Computed values

We ran PBE on Si8GeCSn6 (space group Amm2, orthorhombic) and found that its mean interatomic distance between carbon and its 4 nearest neighbouring atoms is 2.156 Å.